a-Al2O3 (7.2 OH/nm²), loss peak (mostly the O-H stretch of hydrogen-bonded OH bonded to two Al; the higher in wavenumber of 2 such) in the infrared difference spectrum (after less before, reacting groups only, field normal to the surface, 20 cm-1 line width) of the step O-H* + HfCl4 → O-HfCl3* + HCl, simulation cell of 1.1 nm²; r2SCAN+rVV10 (remark: not checked against measurements; one small patch, and a learned potential made the glass; other bonds also changed, which the equation doesn't show; the product may have lower forms); infrared intensity lost (per cell, as that of one line of the same height) 72 km/mol
anatase TiO2 (I41/amd), N on O's site next to Y on Ti's site, charge +1, spin 1/2, about Cs symmetry, nucleus: Y with 5 O at 2.12 to 2.26 Å and 1 N at 2.42 Å, part of the defect, 2.42 Å from the atom with the most spin; PBEsol on HSE06 geometries (remark: the isotropic part lacks core polarization); isotropic ⁸⁹Y hyperfine coupling a 3.30 MHz; axial ⁸⁹Y hyperfine coupling b (A∥ = a + 2b) -0.54 MHz